Calculated properties

compound & space group & theory & result & measured \\
\hline
Rb2PaTaSe6 & P63mc & r2SCAN+rVV10 & density 5.67 g/cm³; energy above competing phases 45 meV/atom; cohesive energy 4.59 eV/atom & - \\
KTm(SO₄)₂ & C2/m & r2SCAN & density 3.53 g/cm³; energy above competing phases 8 meV/atom & - \\
beryllium dihydroxide & P3₁ & r2SCAN & density 2.01 g/cm³; energy above competing phases 29 meV/atom; cohesive energy 4.61 eV/atom & Be(OH)2 (P212121): density = 1.926 g/cm³ (293 K, crystalline), cohesive energy = 517.98 kcal/mol (single crystal, atomization enthalpy at 298.15 K) \\
ThCoGe & Pnma & r2SCAN & density 10.49 g/cm³; energy above competing phases 51 meV/atom; cohesive energy 5.40 eV/atom; states at Fermi level 0.16 per eV per atom & - \\
Sc₂Ta₃C₅ & R-3m & PBE & density 9.89 g/cm³; energy above competing phases -17 meV/atom; cohesive energy 7.88 eV/atom; states at Fermi level 0.23 per eV per atom & - \\
Fr₅Zr₂Br₂F₁₁ & I4/mmm & r2SCAN & density 4.93 g/cm³; energy above competing phases 37 meV/atom & - \\
CaIn₂P₂ & P6₃/mmc & PBE & density 4.35 g/cm³; energy above competing phases -47 meV/atom; cohesive energy 3.32 eV/atom & - \\
EuBeGe & P6₃/mmc & r2SCAN & density 6.41 g/cm³; cohesive energy 3.84 eV/atom; states at Fermi level 0.80 per eV per atom & - \\
CaSn₂F₆ & Pnnm & PBE & density 2.80 g/cm³; energy above competing phases 22 meV/atom; cohesive energy 4.48 eV/atom & - \\
CsCl-type LuHg & Pm-3m & r2SCAN & density 13.17 g/cm³; cohesive energy 2.91 eV/atom; states at Fermi level 0.52 per eV per atom & - \\
RbMgSb & P4/nmm & PBE & density 3.68 g/cm³; energy above competing phases -105 meV/atom; cohesive energy 2.24 eV/atom & - \\
tetragonal InTe & I4/mcm & PBE & density 5.99 g/cm³; energy above competing phases 54 meV/atom; cohesive energy 2.66 eV/atom; states at Fermi level 0.034 per eV per atom & density = 6.29 g/cm³ (tetragonal) \\
La₂Pt₂Pb & P4/mbm & r2SCAN+rVV10 & density 11.69 g/cm³; energy above competing phases -34 meV/atom; cohesive energy 5.89 eV/atom; states at Fermi level 0.46 per eV per atom & - \\
KCrF₆ & R-3 & r2SCAN+U & density 3.09 g/cm³; energy above competing phases -51 meV/atom & - \\
KBaF₃ & R3c & r2SCAN & density 3.55 g/cm³; cohesive energy 4.70 eV/atom & - \\
Ta₂S₄I & P-3m1 & r2SCAN+rVV10 & density 6.62 g/cm³; energy above competing phases 47 meV/atom; cohesive energy 5.34 eV/atom; states at Fermi level 0.64 per eV per atom & - \\